Calculated properties

According to DFT-HSE06, an O monovacancy close to the am-SiO2/beta-Ga2O3(-201) heterointerface (interface 2, depth 0.4 Å into a-SiO2, CN(Ga) = 2, CN(Si) = 1) (remark: one site in one model; this method missed its lab check) has a transition level above valence band of β-Ga2O3 (+2/+1) of 3.47 eV, a transition level below conduction band of β-Ga2O3 (+2/+1) of 0.72 eV, a transition level above valence band of amorphous SiO2 (+2/+1) of 3.85 eV, a transition level below conduction band of amorphous SiO2 (+2/+1) of 3.63 eV, a transition level above valence band of β-Ga2O3 (+1/0) of 3.64 eV and a transition level below conduction band of β-Ga2O3 (+1/0) of 0.55 eV.